DFT results

Crystal, System, Method, Remark, ⁶⁷Zn quadrupole coupling C_Q (eQV_zz/h) [MHz], Asymmetry parameter of the nuclear quadrupole interaction
amorphous InGaZnO4 (a-InGaZnO4), "Zn atom (bonded to 4 O; 3.71 Å from the defect) at an O vacancy holding two H (charge +2; as one H on metal and a hydroxyl; the missing O was bonded to 2 In, 1 Ga and 1 Zn; nearest metals Ga at 2.0 Å, In at 2.2 Å, Zn at 2.5 Å, In at 2.5 Å and Zn at 3.2 Å)", r2SCAN, "such values missed their lab check; a learned potential made the glass; the sign means little, as η is near 1", -21.6, 0.97